Simulation summary

Calculations on Ga₃O₃(PO₄) in R3m with r²SCAN yield a centre wavenumber of the strongest Raman band of 365 cm⁻¹, a strongest Raman peak area as % of total spectral area of 16, a scattering efficiency of the strongest Raman line of 12 ×10⁻⁹ per cm per sr, a Raman scattering efficiency integrated over the whole spectrum of 75 ×10⁻⁹ per cm per sr and an average electronic dielectric constant of 3.21.